DFT results

We ran DFT-PBE on BaSrZr2O6 (Amm2, orthorhombic) (started as Cm) and found that its relative energy E_rel (reference: Amm2 structure) is 0.00 meV per atom.
We ran rSCAN on cubic BaTiO3 (Pm-3m) (remark: doubtful: it includes the strain energy of another functional's geometry) and found that its relative energy E_rel (reference: Amm2 structure) is 4.63 meV per atom.
We ran DFT-PBE on PbSrZr2O6 (Cm, monoclinic) and found that its relative energy E_rel (reference: Amm2 structure) is -2.62 meV per atom.
We ran DFT-PBEsol on NaLaZr2O6 (Imm2, orthorhombic) and found that its relative energy E_rel (reference: Amm2 structure) is -22.08 meV per atom.
We ran DFT-PBEsol on NaLaHf2O6 (Fm-3m, cubic) (remark: doubtful: it includes the strain energy of another functional's geometry) and found that its relative energy E_rel (reference: Amm2 structure) is 81.56 meV per atom.
When Sr2ZrTiO6 (P4mm, tetragonal) is calculated with DFT-PBEsol, the relative energy E_rel (reference: Amm2 structure) is 4.11 meV per atom.
We ran DFT-PBEsol on Pb2ZrTiO6 (R3m, rhombohedral) and found that its relative energy E_rel (reference: Amm2 structure) is -5.12 meV per atom.
We ran DFT-PBEsol on Ba2BiTaO6 (Amm2, orthorhombic) (started as Cm) and found that its relative energy E_rel (reference: Amm2 structure) is 0.00 meV per atom.
We ran DFT (LDA) on K2TaNbO6 (Fm-3m, cubic) (remark: doubtful: it includes the strain energy of another functional's geometry) and found that its relative energy E_rel (reference: Amm2 structure) is -1.58 meV per atom.
When Sr2ZrHfO6 (I4/m, tetragonal) is calculated with DFT-PBEsol, the relative energy E_rel (reference: Amm2 structure) is -39.52 meV per atom.
We ran MACE-MPA-0+D3(BJ) (machine-learned potential) on CaSrZr2O6 (P4/mmm, tetragonal) and found that its relative energy E_rel (reference: Amm2 structure) is 29.66 meV per atom.
We ran MACE-MPA-0 (machine-learned potential) on KLaHf2O6 (Fm-3m, cubic) and found that its relative energy E_rel (reference: Amm2 structure) is 88.40 meV per atom.
We ran DFT-PBEsol on RbTaO3 (R3m, rhombohedral) (remark: doubtful: it includes the strain energy of another functional's geometry) and found that its relative energy E_rel (reference: Amm2 structure) is -1.01 meV per atom.
We ran DFT (LDA) on Sr2HfTiO6 (Fm-3m, cubic) (remark: doubtful: it includes the strain energy of another functional's geometry) and found that its relative energy E_rel (reference: Amm2 structure) is -13.68 meV per atom.
We ran DFT-r2SCAN on NiAl (Amm2, orthorhombic) (started as Pm) (remark: doubtful: it includes the strain energy of another functional's geometry) and found that its relative energy E_rel (reference: Amm2 structure) is 0.31 meV per atom.
We ran DFT (LDA) on Pb2SSe (P4/mmm, tetragonal) (remark: doubtful: it includes the strain energy of another functional's geometry) and found that its relative energy E_rel (reference: Amm2 structure) is -39.95 meV per atom.
We ran DFT-PBE on BaPbZr2O6 (Cm) and found that its relative energy E_rel (reference: Amm2 structure) is 0.01 meV per atom.
When cubic PbZrO3 is calculated with DFT-PBE, the relative energy E_rel (reference: Amm2 structure) is 42.38 meV per atom.
When BaCaZr2O6 (P4/mmm) is calculated with rigid-ion Morse (force field), the relative energy E_rel (reference: Amm2 structure) is 3.39 meV per atom.
We ran r²SCAN+rVV10 on SrZrO3 (R3m, rhombohedral) (remark: doubtful: it includes the strain energy of another functional's geometry) and found that its relative energy E_rel (reference: Amm2 structure) is -0.07 meV per atom.
We ran CHGNet 0.3.0 (machine-learned potential) on Fe2OF3 (Cmcm, orthorhombic) (remark: not the ground state) and found that its relative energy E_rel (reference: Amm2 structure) is 2.46 meV per atom.
We ran MEAM (force field) on B2 CoFe and found that its relative energy E_rel (reference: Amm2 structure) is -1.84 meV per atom.